Compound & Symmetry & Theory & Remark & Result \\
\hline
NaBaTeF & No. 129 & DFT-r2SCAN & doubtful & hole mass (harmonic mean over directions) 0.813 m_e \\
KAuCdS2 & No. 13 & DFT-PBEsol & - & hole mass (harmonic mean over directions) 0.889 m_e; shear modulus (Hill average) 9.31 GPa; Young's modulus (Hill average) 24.69 GPa; Poisson's ratio (Hill average) 0.326; longitudinal speed of sound in a polycrystal 2.581 km/s \\
RbO & Immm & DFT (LDA) & - & hole mass (harmonic mean over directions) 2.091 m_e \\
Cu3ScAl2O6 & No. 12 & HLE16 & doubtful & hole mass (harmonic mean over directions) 2.765 m_e \\
AlGa5N6 & No. 146 & mBJ & - & hole mass (harmonic mean over directions) 0.615 m_e \\
ordered LuBr0.5Cl0.5I2 & No. 6 & r2SCAN+D3(BJ) & doubtful & hole mass (harmonic mean over directions) 0.610 m_e \\
Rb6OPo2 & No. 164 & rev-vdW-DF2 & doubtful & hole mass (harmonic mean over directions) 0.801 m_e \\
AgCaAsS4 & No. 82 & DFT-PBEsol & - & hole mass (harmonic mean over directions) 1.961 m_e; elastic constant C11 50.40 GPa; elastic constant C12 38.10 GPa; elastic constant C13 19.98 GPa; elastic constant C33 24.14 GPa \\
CsPH2 & No. 44 & DFT (LDA) & - & hole mass (harmonic mean over directions) 0.612 m_e \\
In3Al2GaSb6 & No. 157 & DFT-HSE06 & - & hole mass (harmonic mean over directions) 0.129 m_e \\
Cu2CdSiS2Te2 & Fmm2 & DFT (LDA) & doubtful: the gap is so narrow that the bands may be inverted & hole mass (harmonic mean over directions) 0.429 m_e \\
Au2AlGaS4 & I-4 & r2SCAN+rVV10 & - & hole mass (harmonic mean over directions) 0.460 m_e \\
Mg4TeSe3 & P-43m & DFT (LDA) & - & hole mass (harmonic mean over directions) 0.452 m_e; shear modulus (Hill average) 14.60 GPa; Young's modulus (Hill average) 39.75 GPa; highest zone-centre vibration of the computed cell 318.9 cm⁻¹; energy of mixing from MgTe and MgSe in the F-43m structure 14.87 meV/atom; Poisson's ratio (Hill average) 0.361 \\
Ga3ScO6 & R-3 & DFT-PBEsol & - & hole mass (harmonic mean over directions) 1.832 m_e; shear modulus (Hill average) 53.11 GPa; Young's modulus (Hill average) 145.4 GPa; elastic constant C11 269.0 GPa; elastic constant C12 164.7 GPa \\
K3Ta2SbO9 & P-3m1 & r2SCAN+D3(BJ)-ATM & doubtful & hole mass (harmonic mean over directions) 1.375 m_e \\
BaSrAsI & No. 160 & DFT-PBEsol & doubtful & hole mass (harmonic mean over directions) 0.703 m_e \\
CdSn2O2Br2 & No. 12 & rVV10 & - & hole mass (harmonic mean over directions) 1.115 m_e; shear modulus (Hill average) 13.43 GPa; Young's modulus (Hill average) 35.12 GPa; Poisson's ratio (Hill average) 0.307 \\
ordered MgSn0.75Ge0.25P2 & No. 1 & DFT-r2SCAN & - & hole mass (harmonic mean over directions) 0.399 m_e \\
Sr2PtO4 & No. 74 & r2SCAN+rVV10 & - & hole mass (harmonic mean over directions) 1.784 m_e \\
Ca2SrSn2O7 & No. 139 & r2SCAN+D3(BJ) & - & hole mass (harmonic mean over directions) 1.221 m_e \\
Y2VPO8 & I-4m2 & HLE16 & doubtful & hole mass (harmonic mean over directions) 5.766 m_e \\
ordered In0.4Ga0.2Al0.4P & No. 119 & DFT-r2SCAN & - & hole mass (harmonic mean over directions) 0.278 m_e \\
MgHgSi2As4 & I-4 & AM05 & - & hole mass (harmonic mean over directions) 0.171 m_e \\
Zr2Ti2Pd3PtSi4 & Fmm2 & DFT-PBEsol & - & hole mass (harmonic mean over directions) 0.721 m_e; shear modulus (Hill average) 64.10 GPa; Young's modulus (Hill average) 169.5 GPa; highest zone-centre vibration of the computed cell 340.8 cm⁻¹; energy of mixing from ZrTiPt2Si2 and ZrTiPd2Si2 in the P-4m2 structure 0.483 meV/atom; Poisson's ratio (Hill average) 0.322 \\